formula; symmetry; functional; result
Ag2NiO6Te; P-1; r2SCAN+U; "stiffness matrix element C11 197 GPa; stiffness matrix element C12 52.9 GPa; stiffness matrix element C13 128 GPa; stiffness matrix element C22 113 GPa; stiffness matrix element C23 107 GPa; stiffness matrix element C33 274 GPa"
Pt3RhSc4; P4/mmm; r2SCAN; "stiffness matrix element C11 216 GPa; stiffness matrix element C12 102 GPa; stiffness matrix element C13 133 GPa; stiffness matrix element C33 186 GPa; stiffness matrix element C44 56.2 GPa; stiffness matrix element C66 22.5 GPa"
Al2In3Sr3; Cmcm; r2SCAN; "stiffness matrix element C11 74.1 GPa; stiffness matrix element C12 25.1 GPa; stiffness matrix element C13 25.5 GPa; stiffness matrix element C22 72.9 GPa; stiffness matrix element C23 16.5 GPa; stiffness matrix element C33 75.3 GPa"
Bi2F12Mg; P-1; r2SCAN+rVV10; "stiffness matrix element C11 49.9 GPa; stiffness matrix element C12 15.2 GPa; stiffness matrix element C13 12.5 GPa; stiffness matrix element C22 69.7 GPa; stiffness matrix element C23 19.5 GPa; stiffness matrix element C33 42.6 GPa"